DFT-PBEsol gives YNbO4 (001) (P2/c) (film 5.3 angstroms in thickness) a nearest-neighbor distance averaged over all atoms of 1.920 angstrom, a geometric slab thickness excluding atomic radii of 4.527 angstrom and a minimum nearest-neighbour distance of 1.831 angstrom.
DFT-PBEsol predicts that cotunnite SrF2 (001) (film 3.7 angstroms in thickness) has a nearest-neighbor distance averaged over all atoms of 2.361 angstrom, a geometric slab thickness excluding atomic radii of 2.286 angstrom and a minimum nearest-neighbour distance of 2.354 angstrom.
DFT-PBEsol gives the (11-20) surface of WP (P-6m2) (4.8 Å film) a nearest-neighbor distance averaged over all atoms of 2.416 angstrom, a geometric slab thickness excluding atomic radii of 3.716 angstrom and a minimum nearest-neighbour distance of 2.354 angstrom.
DFT-PBEsol predicts that Zr2AlN MAX phase (10-10) (film 11.2 angstroms in thickness) has a nearest-neighbor distance averaged over all atoms of 2.377 angstrom, a geometric slab thickness excluding atomic radii of 9.715 angstrom and a minimum nearest-neighbour distance of 2.179 angstrom.
DFT-PBE gives the (100) surface of CuBiOTe (P4/nmm) (4.1 Å film) a nearest-neighbor distance averaged over all atoms of 2.289 angstrom, a geometric slab thickness excluding atomic radii of 2.484 angstrom and a minimum nearest-neighbour distance of 2.123 angstrom.
DFT-PBEsol predicts that NaInTe2 (101) (I4/mcm) (film 10.8 angstroms in thickness) has a nearest-neighbor distance averaged over all atoms of 2.891 angstrom, a geometric slab thickness excluding atomic radii of 9.092 angstrom and a minimum nearest-neighbour distance of 2.641 angstrom.
DFT-PBEsol predicts that ordered Si0.5Ge0.5O2 (110) (C222_1) (film 10.0 angstroms in thickness) has a nearest-neighbor distance averaged over all atoms of 1.673 angstrom and a minimum nearest-neighbour distance of 1.631 angstrom.
DFT-PBE predicts that Cu2Al3 (10-11) (R-3m) (film 9.8 angstroms in thickness) has a nearest-neighbor distance averaged over all atoms of 2.525 angstrom, a geometric slab thickness excluding atomic radii of 8.454 angstrom and a minimum nearest-neighbour distance of 2.454 angstrom.
r²SCAN+D3(BJ) predicts that a sheet of WMoS2Se2 (Cm) (layer count 1) has a nearest-neighbor distance averaged over all atoms of 2.444 angstrom, a distance between the outermost atomic planes of 3.221 angstrom, a lattice parameter a of 3.236 angstrom and a lattice parameter b of 5.606 angstrom.
DFT-r2SCAN predicts that Heusler Ru2TiSn (110) (film 8.8 angstroms in thickness) has a nearest-neighbor distance averaged over all atoms of 2.590 angstrom, a geometric slab thickness excluding atomic radii of 7.154 angstrom and a minimum nearest-neighbour distance of 2.537 angstrom.
DFT-PBEsol gives the (010) surface of HfTiO4 (Pc) (14.2 Å film) a nearest-neighbor distance averaged over all atoms of 1.903 angstrom, a geometric slab thickness excluding atomic radii of 13.73 angstrom and a minimum nearest-neighbour distance of 1.809 angstrom.
DFT-PBEsol gives Pb3S2Se (110) (I4/mmm) (film 9.0 angstroms in thickness) a nearest-neighbor distance averaged over all atoms of 2.881 angstrom, a geometric slab thickness excluding atomic radii of 5.946 angstrom and a minimum nearest-neighbour distance of 2.828 angstrom.